First-principles data

Q: What does r2SCAN+rVV10 give for Sr2ScNbO6 (P21/c)?
A: The net magnetic moment μ is 0.00 μ_B/atom.

Task: estimate the r2SCAN+U result for Cu5Na2O14Si4 (P-1).
Answer: phonon mean free path at 50% cumulative lattice thermal conductivity at 300 K (BTE, r2SCAN+U) 47.3 nm and Γ_4ph/Γ_total of heat-carrying phonons at 300 K (r2SCAN+U, BTE) 11.4 %

Task: estimate the r2SCAN, for the best-conducting or the mean polarisation result for Ge3Ti5 (P63/mcm) (remark: above a zero of ε1 at 0.97 eV that is too damped to count).
Answer: lowest plasmon resonance energy (max-conductivity or avg. polarization) 18.46 eV

Q: What does DFT-r2SCAN give for Cr3Mo(0 0 1) surface (Cmcm)?
A: The surface energy is 2.69 J/m^2.

Task: estimate the r2SCAN+U with independent particles and HSE06's gap result for monoclinic CuMnO2 (gap: HSE06, wavelength: 589, thickness: 100).
Answer: polarization-dependent absorption edge shift 0.13 eV, absorption coefficient at 589 nm 0.00 per μm, theoretical maximum solar cell efficiency for a film 100 nm thick 8.4 % and electronic contribution to the relative permittivity at the independent-particle level 5.76

Task: estimate the DFT-PBEsol result for grattarolaite (Fe3O3(PO4)) (R3m) (temperature: 300).
Answer: PBEsol-BTE ratio of four-phonon to total scattering for heat-transporting modes at T = 300 K 31.3 % and phonon mean free path at 50% cumulative lattice thermal conductivity at 300 K (BTE, PBEsol) 15.0 nm

Task: estimate the an independent-particle absorption spectrum (r2SCAN+U, shifted to HSE06's gap) result for Ba8Mn8O21 (Pm) (gap: HSE06, wavelength: 589, thickness: 500).
Answer: computed absorption onset offset E_onset − Eg 0.14 eV, RI at 589 nm 2.35 and Δn(589 nm) 0.099

Task: estimate the r2SCAN, from the optical spectrum result for PdCu5Al2 (P-4m2).
Answer: Drude plasma frequency 8.14 eV

Q: What does r2SCAN, with independent particles give for Ba6Ni25S27 (Pm-3m)?
A: The 365 nm k value of the film is 0.83 and the 365 nm refractive index (RI) of the film is 1.90.

Q: What does DFT-HSE06 give for Mg6N8SeW (Pm)?
A: The computed bandgap energy is 4.24 eV.

Task: estimate the DFT-r2SCAN result for Cu7Nb6 (R-3m).
Answer: ΔHf 0.02 eV/atom

Task: estimate the DFT-r2SCAN result for MgSc2Zn3(11-20) surface (P-3m1).
Answer: workfunction 4.00 eV

Q: What does Boltzmann equation in r2SCAN give for O5SiV2 (P-1) (temperature: 300, grain: 20)?
A: The average frequency-normalised phonon linewidth at 300 K (Boltzmann transport, r2SCAN) is 0.94 % and the proportion of κL due to wave-like phonon tunnelling at 300 K (Boltzmann equation, r2SCAN) is 3.85 %.

Task: estimate the r2SCAN+U result for Mg4VO5 (C2/m).
Answer: cell volume per atom 9.5 Å3/atom

Q: What does DFT-r2SCAN give for OSc6Sn2 (P-3m1)?
A: The bulk modulus K is 85 GPa.

Q: What does DFT-r2SCAN give for GaSb3Ti5 (P63/mcm)?
A: The elastic shear modulus is 76 GPa and the E-modulus is 189 GPa.